Calculated properties

| Crystal | System | Theory | Remark | Result |
|---|---|---|---|---|
| gaseous ReS2⁺ | triplet, cation of: rhenium disulfide | r²SCAN-D4//ωB97X-D3(BJ) | the singlet is spin-contaminated, so the true gap may differ much; a ground state's spin is unsure | relative electronic energy of the singlet (triplet = 0) 0.11 eV |
| tetragonal (P42/nmc) ZrO2 with Co on 6.25% of the cation sites and compensating vacancies on 3.12% of the O sites | stress-free, one quasi-random Zr30Co2O62 cell | r²SCAN+rVV10 | this method missed its lab check | mean static relative permittivity at constant strain 40.3; lowest eigenvalue of the clamped static dielectric tensor 20.5; middle eigenvalue of the static dielectric tensor at fixed strain 48.9; largest principal static relative permittivity ε^S 51.4 |